When the O⁻ + BCl2 dissociation channel of isolated BOCl2⁻ is calculated with ωB97M-V//ωB97X-D3(BJ) (remark: not checked against measurements), the E_diss at 0 K is 8.55 eV.
When a neutral Ar atom interacting with a neutral Sc atom in vacuum (lowest electronic state found, head-on collision, by centre-of-mass energy) is calculated with scalar-relativistic Hartree-Fock (remark: not checked against measurements), the distance of closest approach at 1 eV is 2.470 Å, the distance of closest approach at 3 eV is 2.038 Å, the distance of closest approach at 10 eV is 1.675 Å, the distance of closest approach at 30 eV is 1.343 Å, the distance of closest approach at 100 eV is 0.978 Å and the distance of closest approach at 300 eV is 0.725 Å.
When a neutral Mg atom interacting with a neutral Ge atom in vacuum (lowest electronic state found, classical scattering by the repulsive part of the potential, by centre-of-mass energy) is calculated with scalar-relativistic MP2 (remark: not checked against measurements), the momentum transfer cross-section σ_mt at a collision energy of 100 eV is 3.02 Å², the momentum transfer cross-section σ_mt at a collision energy of 300 eV is 1.76 Å², the momentum transfer cross-section σ_mt at a collision energy of 1000 eV is 0.863 Å² and the momentum transfer cross-section σ_mt at a collision energy of 3000 eV is 0.395 Å².
When a neutral Mg atom interacting with a neutral K atom in vacuum (lowest electronic state found, relative to the separate atoms) is calculated with scalar-relativistic PBE0 (remark: not checked against measurements), the E_int at R = 1.5 Å is 13.11 eV, the E_int at R = 1.6 Å is 9.773 eV, the E_int at R = 1.8 Å is 5.843 eV, the E_int at R = 2 Å is 3.750 eV, the E_int at R = 2.2 Å is 2.485 eV and the E_int at R = 2.4 Å is 1.651 eV.